Calculations on gaseous SiH3(NH2) (name: aminosilane) with G0W0@ωB97X-D3(BJ)//ωB97X-D3(BJ) yield a binding energy of occupied level 1, counted from the highest, with levels of like energy grouped of 10.2 eV, a binding energy of occupied level 2, counted from the highest, with levels of like energy grouped of 12.6 eV, a binding energy of occupied level 3, counted from the highest, with levels of like energy grouped of 12.8 eV, a binding energy of occupied level 4, counted from the highest, with levels of like energy grouped of 14.3 eV, a binding energy of occupied level 5, counted from the highest, with levels of like energy grouped of 17.1 eV and a binding energy of occupied level 6, counted from the highest, with levels of like energy grouped of 18.4 eV.
With G0W0@ωB97X-D3(BJ)//ωB97X-D3(BJ), we obtain for gaseous BF3(NH3) (name: amminetrifluoroboron) a binding energy of occupied level 1, counted from the highest, with levels of like energy grouped of 13.8 eV, a binding energy of occupied level 2, counted from the highest, with levels of like energy grouped of 13.9 eV, a binding energy of occupied level 3, counted from the highest, with levels of like energy grouped of 14.4 eV, a binding energy of occupied level 4, counted from the highest, with levels of like energy grouped of 15.1 eV, a binding energy of occupied level 5, counted from the highest, with levels of like energy grouped of 17.5 eV and a binding energy of occupied level 6, counted from the highest, with levels of like energy grouped of 17.8 eV.
Calculations on gaseous CBr3I (name: tribromoiodomethane) with G0W0@ωB97X-D3(BJ)//ωB97X-D3(BJ) yield a binding energy of occupied level 1, counted from the highest, with levels of like energy grouped of 9.9 eV, a binding energy of occupied level 2, counted from the highest, with levels of like energy grouped of 10.4 eV, a binding energy of occupied level 3, counted from the highest, with levels of like energy grouped of 11.0 eV, a binding energy of occupied level 4, counted from the highest, with levels of like energy grouped of 11.9 eV, a binding energy of occupied level 5, counted from the highest, with levels of like energy grouped of 14.7 eV and a binding energy of occupied level 6, counted from the highest, with levels of like energy grouped of 15.1 eV.
With G0W0@ωB97X-D3(BJ)//ωB97X-D3(BJ), we obtain for gaseous PO2(OH) (name: hydroxodioxophosphorus) a binding energy of occupied level 1, counted from the highest, with levels of like energy grouped of 12.6 eV, a binding energy of occupied level 2, counted from the highest, with levels of like energy grouped of 13.1 eV, a binding energy of occupied level 3, counted from the highest, with levels of like energy grouped of 13.8 eV, a binding energy of occupied level 4, counted from the highest, with levels of like energy grouped of 14.1 eV, a binding energy of occupied level 5, counted from the highest, with levels of like energy grouped of 15.1 eV and a binding energy of occupied level 6, counted from the highest, with levels of like energy grouped of 16.5 eV.